Calculations on a substitutional O impurity at the N site in silicon carbodiimide nitride in Aea2 (at the 8b Wyckoff position with 1 C nearest neighbours, average distance 1.21 Å) with HSE06 yield a r_min(O–C), charge state q = +1 of 1.20 Å, an O displacement from the ideal lattice site, charge state +1 of 0.05 Å, a r_min(O–C), charge state q = 0 of 1.32 Å, an O displacement from the ideal lattice site, charge state 0 of 0.12 Å, a r_min(O–C), charge state q = -1 of 1.37 Å and an O displacement from the ideal lattice site, charge state -1 of 0.36 Å.